First-principles data

Calculations on the (001) surface of La2GaN3 [C2/c] (17.8 Å film) with r²SCAN yield an electron affinity of 2.03 eV.

With r²SCAN, we obtain for the (010) surface of Ga2AlPAs2 [Imm2] (5.9 Å film) an electron affinity of 5.00 eV.

Calculations on an atomically thin sheet of CoO₂ [R-3m, rhombohedral] (1L nanosheet) with HSE06+D3(BJ) (remark: doubtful) yield an electron affinity of 6.90 eV.

Calculations on an atomically thin sheet of NbS₂H with HSE yield an electron affinity of 4.00 eV.

Calculations on the (010) surface of InGa2P2Sb [Imm2] (4.1 Å film) with GGA-PBEsol yield an electron affinity of 3.87 eV.

With HSEsol, we obtain for Pb₃Se₂Te(110) [P2/m, monoclinic] (thickness t = 11.4 Å) an electron affinity of 4.12 eV.

Calculations on the (010) surface of MnZnF4 [P21/c] (9.6 Å film) with LDA+U (remark: not the ground state) yield an electron affinity of 5.02 eV.

With HSE03, we obtain for the (100) surface of CdZn4O5 [I-4] (11.0 Å film) an electron affinity of 4.70 eV.